Calculated properties

Calculations on thermal ALD of Pt on Pt(111) from Pt(acac)2, then O2 (doses: 10 Pa for 2 s then 100 Pa for 10 s, with 5 s purges, acac: acetylacetonate) with a mean-field microkinetic model on r²SCAN+rVV10//rev-vdW-DF2 (worse than guessing on published processes) (remark: this model missed its lab check; the model has no sink for the precursor's carbon, so any that stays limits growth; self-limited growth) yield a net Pt growth per cycle (400 °C) of 1.5 atoms/nm².